{"formula": "GeOSe", "sg": "P2_1/c, no. 14", "xc": "r2SCAN+rVV10", "exfoliation energy [meV/Å²]": 13.0, "exfoliation energy [meV/atom]": 38, "exfoliation energy from a better stacking [meV/Å²]": 13.5, "layer ionisation energy [eV]": 6.56}
{"formula": "Sr3Cu2O5", "sg": "Immm", "case": "(112) surface, ending in SrO over Cu and, on the other side, ending in Cu over O", "xc": "DFT (r2SCAN)", "mean surface energy [J/m²]": 1.06, "filled surface states above valence top [eV]": 0.37, "empty surface states below conduction bottom [eV]": 0.23, "mean tensile surface stress averaged over directions [N/m]": 0.4}
{"formula": "baddeleyite-type HfO2", "case": "Sn_Hf–Nb_Hf pair", "xc": "hybrid DFT (HSE06)", "transition level above valence band (+1/0) [eV]": 3.78, "transition level below conduction band (+1/0) [eV]": 1.91, "transition level above valence band (0/-2) [eV]": 4.49, "transition level below conduction band (0/-2) [eV]": 1.20, "transition level above valence band (-2/-3) [eV]": 4.96, "transition level below conduction band (-2/-3) [eV]": 0.72}
{"formula": "ordered ScSe0.5S0.5", "sg": "R3m, no. 160", "case": "(0001) surface plane, Se termination above Sc", "xc": "DFT (r2SCAN)", "work function [eV]": 5.80}
{"formula": "Sr3CoIrO6", "sg": "R-3c, no. 167", "case": "(11-20) surface plane, 2 Sr termination above 2 O", "xc": "DFT (r2SCAN)", "outer atoms move out from slab middle (Sr) [Å]": -0.21}
{"formula": "Ca5P8", "sg": "C2/m", "case": "Se on P's site, site 4i at 0.28 0 0.74", "xc": "r2SCAN with HSE06 band edges", "unpaired electrons (charge +1)": 0.00, "unpaired electrons (charge 0)": 1, "unpaired electrons (charge -1)": 0.00}
{"formula": "orthorhombic SiS2", "sg": "Ibam", "case": "B on Si's site", "xc": "r2SCAN+rVV10 with HSE06 band edges", "remark": "further charges may be stable", "unpaired electrons (charge 0)": 1, "unpaired electrons (charge -1)": 0.00}
{"formula": "Zr2N2Se", "sg": "P6_3/mmc, no. 194", "case": "Zr_i center", "xc": "r2SCAN with HSE06 band edges", "remark": "further charges may be stable", "unpaired electrons (charge +4)": 0.00, "unpaired electrons (charge +3)": 1}